free-standing ZrO₂ slab (parent phase: non-polar orthorhombic Pbcn, orientation: (011), cation layers: 5), indexed on a 5.0 × 5.6 × 5.2 Å cell, bare / r2SCAN+rVV10 (remark: not checked against measurements; the Pbcn crystal isn't quite a minimum; it may have no barrier to the lower form; only metastable) / mean bond length in cation plane 1 from each surface, averaged over both sides 2.010 Å / mean bond length in cation plane 2 from each surface, averaged over both sides 2.080 Å / mean bond length in cation plane 3 from each surface, averaged over both sides 2.091 Å
a free-standing (112) film of 8 cation layers cut from tetragonal (P42/nmc) Hf0.5Zr0.5O2, indexed on a 3.6 × 3.6 × 5.2 Å cell, Hf and Zr in alternate planes, with 3 HCl taken up on each face per 37 Å² cell / r2SCAN+rVV10 (remark: not checked against measurements; it may have no barrier to the lower form; only metastable) / mean bond length in cation plane 1 from each surface, averaged over both sides 2.253 Å / mean bond length in cation plane 2 from each surface, averaged over both sides 2.130 Å / mean bond length in cation plane 3 from each surface, averaged over both sides 2.181 Å / mean bond length in cation plane 4 from each surface, averaged over both sides 2.146 Å
isolated slab with 8 metal-atom layers built from bulk P21/c HfO₂ in the (011) orientation, with 3 NH3 taken up on each face per 37 Å² cell / r2SCAN+rVV10 (remark: not checked against measurements; sensitive to the arrangement of H) / mean bond length in cation plane 1 from the higher-E_vac surface 2.144 Å / mean bond length in cation plane 2 from the higher-E_vac surface 2.133 Å / mean bond length in cation plane 3 from the higher-E_vac surface 2.124 Å / mean bond length in cation plane 4 from the higher-E_vac surface 2.124 Å / mean bond length in cation plane 5 from the higher-E_vac surface 2.124 Å / mean bond length in cation plane 6 from the higher-E_vac surface 2.122 Å